Calculated properties

crystal	symmetry	system	theory	remark	result
Y₅NiAu₄ (101)	No. 123	3.4 Å thick	r2SCAN+rVV10	-	work function φ 3.58 eV
Li₂Ba₂ThS₅ (010)	No. 12	8.4 Å thick	HSE06	-	average nearest-neighbor distance ⟨d_NN⟩ 2.539 Å; slab thickness d between the centres of the outermost atoms 7.192 Å; shortest interatomic distance d_min 2.239 Å
Zr4RhGa	I422	(100) surface, 16.6 Å film	r2SCAN	-	calculated energy band gap 0.00 eV
hexagonal Fe₃Ge	-	nickel atom occupying an iron lattice site, substituted fraction x = 1/18	AM05	-	near-Fermi-level density of states (DOS, window half-width ≈ 0.4 eV) 0.894 states/eV per atom; spin polarization P close to the Fermi level -29.82 %; total spin moment per cell 35.37 μB; maximum site-projected spin moment 2.117 μB
In₃Ga₃P₂Sb₄	No. 8	silicon atom occupying an indium lattice site (site 3 of 3), substituted fraction x = 1/9	r2SCAN	-	energy of substitution 0.64 eV
Na₆OTe₂ (101̄0)	No. 164	17.6 Å thick	HSE06	-	average nearest-neighbor distance ⟨d_NN⟩ 2.485 Å; slab thickness d between the centres of the outermost atoms 15.70 Å; shortest interatomic distance d_min 2.221 Å
ScPt₃Al₂	No. 194	neutral scandium vacancy, periodic cell with 48 atoms	PBEsol	-	near-Fermi-level density of states (DOS, window half-width ≈ 0.4 eV) 0.318 states/eV per atom
Ta2Nb6Co	Immm	-	r2SCAN	-	near-Fermi-level density of states (DOS, window half-width ≈ 0.4 eV) 0.960 states/eV per atom; excess enthalpy over a mechanical mixture of I4/mmm Ta₈Co and I4/mmm Nb₈Co 10.02 meV/atom
Sr₂Ag₃In₆ (101̄0)	No. 189	14.6 Å thick	r2SCAN	-	average nearest-neighbor distance ⟨d_NN⟩ 2.873 Å; slab thickness d between the centres of the outermost atoms 12.32 Å; shortest interatomic distance d_min 2.660 Å
TiNiSnS3	-	Bi substituting for Sn in a sheet, 1 in 6	r2SCAN+rVV10	-	energy of substitution 0.06 eV
VMoN2	P-6m2	Ta substituting for V, 1 in 9	PBEsol+DMFT	-	largest long-lived d-shell local moment in the paramagnetic state 0.141 μB; largest instantaneous d-shell magnetic moment 1.704 μB
Zr₄NiAg (101)	No. 124	4.1 Å thick	PBEsol	-	specific surface energy 1.78 J/m2
Rh₅Sn (010)	No. 65	11.6 Å thick	HSE06	doubtful: it includes the strain energy of another functional's geometry	specific surface energy 2.52 J/m2
ilmenite-type lithium niobate	-	iridium atom occupying a niobium lattice site, substituted fraction x = 1/8	PBEsol	-	energy of substitution 8.15 eV
Sr₂TaO₄ (100)	No. 139	4.0 Å thick	PBEsol	-	near-Fermi-level density of states (DOS, window half-width ≈ 0.2 eV) 0.401 states/eV per atom
VO₂ (vanadium dioxide)	No. 63	(110) face, 14.0 Å thick	HSE06	-	electron affinity 3.56 eV
Ni₂MnGa (100)	No. 139	3.7 Å thick	r2SCAN	-	magnetic moment per atom 1.19 μB/atom
Y₂Sc₅InN₈	No. 160	neutral nitrogen vacancy (site 6 of 8), pure-element reservoirs, 48-atom supercell	r2SCAN	doubtful	energy of formation 2.27 eV
Zr₅Ti₄Ir₄ (101)	No. 87	11.9 Å thick	PBEsol	-	near-Fermi-level density of states (DOS, window half-width ≈ 0.2 eV) 1.169 states/eV per atom
Ru2NiCu	P4/mmm	Mn substituting for Cu, 1 in 9	r2SCAN	doubtful: the cells may be in different spin or electronic states, so their differences needn't come from the stated change	total spin moment per cell 4.463 μB
hexagonal YGaO3	P63cm	Cd substituting for Ga, 1 in 6	r2SCAN	-	unit-cell edge length a 6.104 Å; c-axis length 11.72 Å; mean dopant-site bond length (CN = 5) 2.183 Å; lattice volume change on a per-atom basis 2.599 %
Hf₂CSb	No. 166	silicon atom occupying an antimony lattice site, substituted fraction x = 1/7	PBEsol	-	near-Fermi-level density of states (DOS, window half-width ≈ 0.4 eV) 0.555 states/eV per atom
ScSi (scandium monosilicide)	No. 62	-	TASK	-	near-Fermi-level density of states (DOS, window half-width ≈ 0.2 eV) 0.419 states/eV per atom
Pt₆NbAl₈	No. 8	near configuration	HSE06	-	near-Fermi-level density of states (DOS, window half-width ≈ 0.4 eV) 0.236 states/eV per atom